First-principles data

Task: estimate the r2SCAN result for Mo2Cr4Zn3C3 (C2/c).
Answer: average Bader volume per Mo atom 14.9 Å3, average Bader volume per Cr atom 9.7 Å3, average Bader volume per Zn atom 14.9 Å3 and average Bader volume per C atom 9.4 Å3

Q: What does r2SCAN+U give for MgSnVCl6 (P-31c)?
A: The average Bader volume per Mg atom is 5.5 Å3, the average Bader volume per Sn atom is 22.8 Å3, the average Bader volume per V atom is 11.4 Å3 and the average Bader volume per Cl atom is 30.2 Å3.

Task: estimate the r2SCAN result for Ca3Ga2As4 (C2/c).
Answer: average Bader volume per Ca atom 14.7 Å3, average Bader volume per Ga atom 16.1 Å3 and average Bader volume per As atom 35.5 Å3

Q: What does r2SCAN+U give for MgNiO2 (R-3m)?
A: The average Bader volume per Mg atom is 4.4 Å3, the average Bader volume per Ni atom is 8.5 Å3 and the average Bader volume per O atom is 12.0 Å3.